Computed values

r2SCAN meta-GGA run on tetragonal LiGaH4 (lithium tetrahydridogallate) (I41) finished: enthalpy of formation = -0.12 eV per atom
DFT (PBE) run on trigonal Zr2SbI2 (P-3m1) finished: calculated VBM–CBM gap = 0.00 eV